Formula; Symmetry; System; Functional; Remark; Result; lab value
Na6C4N4; Fmmm; -; r2SCAN; -; "density 2.11 g/cm³; cohesive energy 4.37 eV/atom"; -
Pu3Ru2Ag intermetallic; P4/mmm; -; PBE; -; formation energy -0.09 eV per atom; -
Mn5Ge2P; Cmcm; -; r2SCAN; the magnetic order is undecided; magnetic moment 1.85 μB per atom; -
potassium nickel oxide K7Ni3O6; P4/mmm; -; r2SCAN; -; formation energy -1.23 eV per atom; -
lithium manganese iron fluoride LiMnFeF6; R3; -; r2SCAN+U; -; "largest atomic moment 4.17 μB; magnetisation 0.00 T; lead of parallel spins over the best other order -98 meV per magnetic atom"; -
Si; P6122; -; r2SCAN; -; "density 2.13 g/cm³; energy above competing phases 74 meV/atom; cohesive energy 4.59 eV/atom"; "Si (Fd-3m): cohesive energy 4.63 eV per atom (experimental); Si (diamond cubic, Fd-3m): density 2329 kg/m³, or 2.329 g/cm³ (298 K)"
Sc3Pt5 intermetallic; P6_3/mmc; -; PBE; -; magnetic moment 0.00 μB per atom; -
Li6GdAg3 intermetallic; Imma; -; a learned potential, on a structure that the potential relaxed and DFT didn't; -; "volume by a learned potential, on a structure that it relaxed and DFT didn't 18.47 Å³ per atom; formation energy by a learned potential, on a structure that it relaxed and DFT didn't -0.060 eV per atom; energy above rivals by a learned potential, on a structure that it relaxed and DFT didn't 60 meV per atom"; -
Co3Ga intermetallic; P6_3/mmc; -; r2SCAN; -; "density 8.99 g/cm³; energy above competing phases 82 meV/atom; cohesive energy 4.27 eV/atom; states at Fermi level 1.18 per eV per atom"; -
TlYbCl3; Pnma; -; r2SCAN+rVV10; -; formation energy -2.12 eV per atom; -
K3BP2; I4/mmm; -; r2SCAN+rVV10; -; computed least direct gap 1.47 eV; -
K2Pb2Se3; C2/c; -; r2SCAN+rVV10; -; volume 34.5 Å³ per atom; -
Cd2Ra3O3S2; R3m; gap: HSE06, wavelength: 589, thickness: 500; r2SCAN+rVV10; -; computed Kane energy of the transition across the least direct gap 5.15 eV; -
MnCs2Br4F2; C2/m; -; r2SCAN+U; -; volume 32.1 Å³ per atom; -
potassium lithium tantalum oxide KLi2TaO4; Ama2; -; r2SCAN; -; "density 4.39 g/cm³; energy above competing phases 22 meV/atom; cohesive energy 5.51 eV/atom"; -
ordered In0.5Al0.5SiO3; P-1; -; r2SCAN; -; "density 3.08 g/cm³; cohesive energy 5.99 eV/atom"; -
IrNa2TeO6; R3; -; r2SCAN; the magnetic order is undecided; "largest atomic moment 0.46 μB; magnetisation 0.09 T; lead of parallel spins over the best other order 0.0 meV per magnetic atom"; -
lithium calcium iron nitride LiCa2FeN2; P4_2/mnm; -; r2SCAN; -; formation energy -0.76 eV per atom; -
CuNI; P-3m1; -; r2SCAN+D3; -; computed band gap 1.80 eV; -
NaSrRe3O12; P63/m; -; HSE06; -; volume 17.8 Å³ per atom; -
potassium strontium iridium germanide KSrIr4Ge4; P4/mmm; -; r2SCAN; -; "shear modulus 53 GPa; Young's modulus 122 GPa"; -
K2NiF4-type Rb2MgF4; I4/mmm; -; r2SCAN; -; "density 3.98 g/cm³; energy above competing phases -18 meV/atom; cohesive energy 4.33 eV/atom"; -
lithium magnesium fluoride LiMgF3; R3c; -; HSE06; -; formation energy -3.43 eV per atom; -
Mn5NiRhPd intermetallic; Immm; -; r2SCAN; -; "shear modulus 38 GPa; Young's modulus 105 GPa"; -
NbNiGa; Cmcm; -; r2SCAN; -; bulk modulus 191 GPa; -
C; Fmmm; -; r2SCAN+D3; -; formation energy 0.00 eV per atom; C (diamond, Fd-3m): formation enthalpy 1.9 kJ/mol
calcium manganese oxide Ca5Mn3O8; F222; -; HSE06; -; computed least direct gap 4.31 eV; -
niobium zinc silicide Nb5ZnSi2; I4/mcm; -; r2SCAN; -; formation energy -0.52 eV per atom; -
Fe2SiO5; I41/amd; -; r2SCAN+U; -; "density 4.04 g/cm³; energy above competing phases 54 meV/atom"; -
CaBeF4; I41/a; -; r2SCAN; -; computed band gap 9.06 eV; -
AgCrO5S; C2/c; -; r2SCAN+U; -; "largest atomic moment 2.26 μB; magnetisation 0.00 T; lead of parallel spins over the best other order -51 meV per magnetic atom"; -
lithium arsenide Li3As; Fm-3m; -; r2SCAN; -; "density 2.79 g/cm³; energy above competing phases 32 meV/atom; cohesive energy 2.69 eV/atom"; Li3As (P63/mmc): density 2.45 g/cm³ (X-ray density)